At the rev-vdW-DF2//r2SCAN+rVV10 level, the reaction Ru(EtCp)(dmpd) → C14H19Ru* + H* (by C-H scission; Ru(EtCp)(dmpd) = (2,4-dimethylpentadienyl)(ethylcyclopentadienyl)ruthenium) at a full inhibitor layer of bis(dimethylamino)dimethylsilane (bound by SiMe2(NMe2)2 → SiC6H17N2* + ½ H2; 1.9 per nm²) on bare Ru(0001) slab (supercell area of 1.57 nm²) (remark: not checked against measurements; the inhibitors move aside, over an unknown barrier) shows a reaction energy from the separated reactants to the adsorbed products of -0.18 eV. At the RPBE//rev-vdW-DF2 level, the elementary step CH2C(O)CHCHCH* + * → CH2C(O)CHCCH* + H* on Mo(110) (remark: not checked against measurements) shows a reaction energy E_rxn, non-interacting separate adsorbates of -0.47 eV. At the optB88-vdW//r2SCAN+rVV10 level, the reaction [C2F3O2]* + HfCl4 → Cl* + [C2F3O2]HfCl3 at a full inhibitor layer of CF3COOH (bound by CF3COOH + OH* → C2O2F3* + H2O; 3.4 per nm²) on amorphous SiO2 with 4.1 OH per nm² (1.45 nm² cell) (remark: not checked against measurements; one patch of a glass that a learned potential made; the slab has a lower form) shows a reaction energy from the separated reactants to the adsorbed products of -0.51 eV and a reaction energy between isolated reactants and isolated products of 0.39 eV. At the RPBE//rev-vdW-DF2 level, the splitting of adsorbed CH into adsorbed carbon and hydrogen atoms on the rhodium (111) surface already carrying 6.0 iodine atoms per square nanometer (A = 1.01 nm²) (remark: not checked against measurements) shows a reaction energy E_rxn, non-interacting separate adsorbates of 0.77 eV.